Crystal, Space group, System, Method, Remark, Result
ordered Rb2S0.5Se0.5, No. 166, -, hybrid DFT (HSE06), -, computed energy gap 2.73 eV
Yb2PdPt5, I4/mmm, -, DFT (PBEsol), -, formation energy per atom -0.73 eV per atom
TaZrSi, No. 189, -, mBEEF, -, mean density of states in a window of roughly ±0.4 eV centred on EF 0.767 states/eV per atom
Cu3Ir2, No. 166, -, DFT (r2SCAN), -, mean density of states in a window of roughly ±0.2 eV centred on EF 0.619 states/eV per atom
CdV2Cl6, No. 12, "2D form, 1L", rVV10, not the ground state, largest single-site spin moment (m_max) 2.569 μ_B
Cd2Th, No. 191, "(11-20) surface plane, 10.0 Å slab", HISS, doubtful, mean density of states in a window of roughly ±0.2 eV centred on EF 0.680 states/eV per atom
SnSrSeS, No. 8, -, PET-OMAD-S (machine-learned potential), -, formation energy per atom -1.30 eV per atom
FeNa2Se2, No. 72, -, DFT (PBEsol), not the ground state, largest single-site spin moment (m_max) 3.192 μ_B
InAu4P10, No. 160, "neutral point defect V_Au (3-fold site), cell size N_atoms = 30", hybrid DFT (HSE06), -, mean density of states in a window of roughly ±0.4 eV centred on EF 0.241 states/eV per atom
Ni2MgO5, No. 20, -, HISS, "doubtful: the cells may be in different spin or electronic states, so their differences needn't come from the stated change", computed largest energy gap near the Fermi level 0.367 eV; computed energy of the lowest unoccupied state relative to the highest occupied state 0.367 eV; largest single-site spin moment (m_max) 1.272 μ_B
InCuSiO4, No. 74, "point defect Al_Si, 1 out of 6", r2SCAN+D3(BJ), doubtful: it includes the strain energy of another functional's geometry, substitutional energy -0.21 eV
CaIrGaSn, Cmc21, -, DFT (PBEsol), -, lowest zone-center optical phonon frequency (negative if imaginary) 80.36 cm⁻¹
1T-SiTe2, No. 164, "point defect Re_Si, dopant: Re, 11.1%", r2SCAN+rVV10, -, mean density of states in a window of roughly ±0.4 eV centred on EF 0.496 states/eV per atom
ScAl3N4, Amm2, "neutral O interstitial, 64-atom cell", hybrid DFT (HSE06), -, largest displacement magnitude among host-lattice atoms 0.770 Å
IrFeMn2, No. 225, -, MACE-MPA-0 (machine-learned potential), -, alloy formation enthalpy from the Fm-3m parent compounds Fe3Ir and Mn3Ir -8.967 meV atom⁻¹
Co3MoTi4, No. 123, "point defect Sc_Ti (next to 4 Co, 4 Mo and 6 Ti), 1 out of 16", PET-MAD-S 1.6 (machine-learned potential), -, substitutional energy 0.71 eV